At the r2SCAN level, Mg3TiB8 (space group P6/mmm) shows an electronic density of states near the Fermi level (within about 0.4 eV) of 0.259 states/eV per atom.
At the LDA level, D03 W3Ta shows an electronic density of states near the Fermi level (within about 0.4 eV) of 0.396 states/eV per atom and an enthalpy of mixing ΔH_mix with respect to pure Im-3m tungsten and Im-3m tantalum of -99.24 meV per atom.
According to PW91, LiZn (space group Pmma) has an electronic density of states near the Fermi level (within about 0.4 eV) of 0.320 states/eV per atom.
According to PBEsol, Li (space group Fm-3m) has an electronic density of states near the Fermi level (within about 0.4 eV) of 0.489 states/eV per atom, a Hill shear modulus of 5.73 GPa, a Hill Young's modulus EH of 15.13 GPa, an elastic stiffness coefficient c11 of 16.41 GPa, an elastic stiffness coefficient c12 of 12.73 GPa and an elastic stiffness coefficient c44 of 11.68 GPa. When Li (bcc, Im-3m) is measured, the shear modulus is 4.24 GPa (298 K) and the Young's modulus is 11.47 GPa (83 K).
At the r2SCAN level, L12 Cu3Al shows an electronic density of states near the Fermi level (within about 0.4 eV) of 0.284 states/eV per atom.
At the PBE level, L12 Au3Pt (space group Pm-3m) shows an electronic density of states near the Fermi level (within about 0.4 eV) of 0.457 states/eV per atom and an enthalpy of mixing ΔH_mix with respect to pure Fm-3m platinum and Fm-3m gold of 37.95 meV per atom.
At the PBE level, L12 Ag3Au (space group Pm-3m) shows an electronic density of states near the Fermi level (within about 0.4 eV) of 0.276 states/eV per atom and an enthalpy of mixing ΔH_mix with respect to pure Fm-3m gold and Fm-3m silver of -41.26 meV per atom.
According to revTPSS, Ag3Pt (space group Pm-3m) has an electronic density of states near the Fermi level (within about 0.4 eV) of 0.300 states/eV per atom.
At the PBEsol level, B2 RhMg shows an electronic density of states near the Fermi level (within about 0.4 eV) of 0.825 states/eV per atom, a Hill shear modulus of 63.66 GPa, a Hill Young's modulus EH of 163.9 GPa, an elastic stiffness coefficient c11 of 186.5 GPa, an elastic stiffness coefficient c12 of 99.69 GPa and an elastic stiffness coefficient c44 of 82.30 GPa.
At the r2SCAN level, ScAu (space group R-3m) shows an electronic density of states near the Fermi level (within about 0.4 eV) of 0.673 states/eV per atom.
According to PBEsol, AlB2-type VB2 (space group P6/mmm) has an electronic density of states near the Fermi level (within about 0.4 eV) of 0.384 states/eV per atom, a Hill shear modulus of 259.2 GPa, a Hill Young's modulus EH of 603.5 GPa, an elastic stiffness coefficient c11 of 714.2 GPa, an elastic stiffness coefficient c12 of 122.2 GPa and an elastic stiffness coefficient c13 of 132.4 GPa. Measurements on VB2 (P6/mmm) find a Young's modulus of 510 GPa.
According to PBEsol, ordered Al0.75In0.25 (space group Pm-3m) has an electronic density of states near the Fermi level (within about 0.4 eV) of 0.444 states/eV per atom, a max. Γ phonon freq. (computed cell) of 249.7 1/cm and an enthalpy of mixing ΔH_mix with respect to pure Fm-3m aluminum and Fm-3m indium of 135.1 meV per atom.
At the revPBE level, intermetallic PtAuCu6 (space group Fm-3m) shows an electronic density of states near the Fermi level (within about 0.4 eV) of 0.270 states/eV per atom.
According to PBEsol, HfNb3B8 (hafnium niobium boride) (space group P6/mmm) has an electronic density of states near the Fermi level (within about 0.4 eV) of 0.288 states/eV per atom, a Hill shear modulus of 228.2 GPa, a Hill Young's modulus EH of 543.5 GPa, an elastic stiffness coefficient c11 of 620.4 GPa, an elastic stiffness coefficient c12 of 108.3 GPa and an elastic stiffness coefficient c13 of 181.9 GPa.
According to LDA, ZrScNi4Si4 (zirconium scandium nickel silicide) (space group Cmmm) has an electronic density of states near the Fermi level (within about 0.4 eV) of 0.609 states/eV per atom and a ΔH_mix relative to ScNi2Si2 (I4/mmm) and ZrNi2Si2 (I4/mmm) of -1.304 meV per atom.
At the r2SCAN level, Rb (space group Im-3m) shows an electronic density of states near the Fermi level (within about 0.4 eV) of 0.838 states/eV per atom.
According to LDA, Ag (space group Fm-3m) has an electronic density of states near the Fermi level (within about 0.4 eV) of 0.269 states/eV per atom.
According to r2SCAN, γ-MoC (space group P-6m2) has an electronic density of states near the Fermi level (within about 0.4 eV) of 0.208 states/eV per atom, a ħω_p (directional average) of 4.164 eV, an intraband plasma energy for polarisation parallel to the basal plane of 4.339 eV, a c-axis Drude plasma frequency of 3.789 eV, a mean ρ0 × λ over crystal directions of 17.29 10⁻¹⁶ Ω m² and a basal-plane resistivity scaling figure of merit (ρ0λ) of 16.16 10⁻¹⁶ Ω m².
According to r2SCAN, intermetallic LiCu (space group P4/mmm) has an electronic density of states near the Fermi level (within about 0.4 eV) of 0.301 states/eV per atom.
According to PBE, rock-salt ZrC (space group Fm-3m) has an electronic density of states near the Fermi level (within about 0.4 eV) of 0.163 states/eV per atom.
At the PBEsol level, B2 RuSc (space group Pm-3m) shows an electronic density of states near the Fermi level (within about 0.4 eV) of 0.917 states/eV per atom, a Hill shear modulus of 57.72 GPa, a Hill Young's modulus EH of 154.2 GPa, an elastic stiffness coefficient c11 of 261.9 GPa, an elastic stiffness coefficient c12 of 103.9 GPa and an elastic stiffness coefficient c44 of 46.70 GPa. Experiment gives RuSc (Pm-3m) a Young's modulus of 155 GPa (B2).
At the r2SCAN level, L12 Sn3La shows an electronic density of states near the Fermi level (within about 0.4 eV) of 0.543 states/eV per atom.
According to PBEsol, Lu3TiN4 (space group Pm-3m) (remark: doubtful) has an electronic density of states near the Fermi level (within about 0.4 eV) of 0.182 states/eV per atom.